Simulation summary

Crystal  System  Theory  Remark  Segregation energy from a substitutional site in bulk Si (negative if bound) (most stable site) [eV]
As substituting for Si at the Σ13 (510)[001] symmetric tilt grain boundary in diamond-cubic Si  defect charge 0, 1 atom per 1.51 nm² of GB plane  HSE06 hybrid DFT  not checked against measurements; a carrier is delocalized, so it depends on the cell's size  -0.26